Calculated properties

Task: estimate the ωB97M-V/SMD//B3LYP-D4 with no outer waters result for the aqueous equilibrium [Au(H2O)4]³⁺ + C2H2N3⁻ ⇌ [Au(C2H3N3)(OH)(H2O)2]²⁺ + H2O (ligand, in any protonation state: 1,2,4-triazole) (remark: this method missed its lab check; the method's mean absolute error on like measurements is 8.1 log units).
Answer: log stability constant (log₁₀ K) at 25 °C 46.4 and ΔrG° at 25 °C -264.9 kJ mol⁻¹